Ac1 Mn2 O8 Sr3 (No. 38)
functional: r2SCAN+U
theoretical band gap: 0.00 eV